First-principles data

Within r2SCAN+D3(BJ)-ATM+SOC, Ag1 Pt1 W1 [P4/nmm] (-1.2% biaxial strain parallel to (001)) is found to have an atomic volume of 15.7 Å3/atom.
PtFe2Pd [P4/mmm] was studied in hybrid DFT (HSE06), where its atomic volume equals 14.1 Å3/atom.
Ag7TaO6 [R3] was studied in OFR2, where its atomic volume equals 15.5 Å3/atom.
Cu4 Hf1 Hg1 [F-43m] was studied in r2SCAN+SOC, where its atomic volume equals 14.0 Å3/atom.
SrCaBr2 [R-3m] was studied in BLYP (remark: doubtful: it relaxed to a cell whose proportions differ from the given one's by over 8%), where its atomic volume equals 41.7 Å3/atom.
Within hybrid DFT (HSE06), Fe1 Nb1 O6 Pb1 Sr1 [F-43m] (remark: not the ground state; doubtful: two programs disagree under PBEsol) is found to have an atomic volume of 12.6 Å3/atom.
Ag5 Hf1 [P4/mmm] (+2% biaxial strain parallel to (001)) was studied in hybrid DFT (HSE06), where its atomic volume equals 18.6 Å3/atom.
Au2 Ba2 Na2 Se3 Te1 [P1] was studied in PET-OMat-S (machine-learned potential), where its atomic volume equals 32.4 Å3/atom.